Simulation summary

Ni2GeO4 (Fd-3m) (temperature: 300) was studied in r²SCAN, where its share of the heat-carrying phonons' scattering that is by four-phonon collisions at 300 K by the Boltzmann equation in r2SCAN equals 2.8 % and its free path beyond which half of the heat is carried at 300 K by the Boltzmann equation in r2SCAN equals 168.7 nm.